First-principles data

| crystal | space group | functional | remark | energy of mixing from CoPSe and CoPTe in the Pbca structure [meV/atom] |
|---|---|---|---|---|
| Co4P4TeSe3 | No. 7 | WC | doubtful: it includes the strain energy of another functional's geometry | 19.12 |